[r2SCAN + SOC] K2Cd2IrO6 (C2/m): magnetocrystalline anisotropy constant = 6.77 MJ/m³, anisotropy energy E_ani = 7.2 meV per magnetic atom
[r2SCAN] Sr3Pt3Zn8 (Immm, no. 71): imaginary dielectric function ε2 (interband only) at 0.5 eV = 69, imaginary dielectric function ε2 (interband only) at 0.75 eV = 47, imaginary dielectric function ε2 (interband only) at 1 eV = 27, imaginary dielectric function ε2 (interband only) at 1.25 eV = 20, imaginary dielectric function ε2 (interband only) at 1.5 eV = 16, imaginary dielectric function ε2 (interband only) at 2 eV = 13
[r2SCAN] AuPa(PO4)2 (C2/m, no. 12): E(VB) − E(VB−1) = 0.01 eV
[r2SCAN+rVV10 shifted to the HSE06 gap] α-plumbous oxide: calculated optical absorption onset relative to Eg = 1.38 eV, direct absorption edge (α = 10 μm⁻¹) = 3.86 eV, α_direct at λ = 589 nm = 0.00 per μm, photovoltaic efficiency limit of a 0.5 μm film from direct optical transitions = 1.3 %
[r2SCAN+rVV10] Am2AtBr3 (P63mc): magnetic moment = 2.33 μB/atom
[r2SCAN+rVV10] SmAuSb2 (P4/nmm): imaginary dielectric function ε2 (interband only) at 3 eV = 17, imaginary dielectric function ε2 (interband only) at 5 eV = 7.2
[r2SCAN] ThPt2Si2 (P4/nmm, no. 129): electron occupation of the 3p subshell per silicon atom = 2.8, normalized first moment of the occupied Si 3p projected density of states about EF = -4.18 eV
[r2SCAN] Ti2IrIn (P4/mmm, no. 123): Re εr at 633 nm wavelength = 2.9, imaginary part of the dielectric function at 633 nm = 29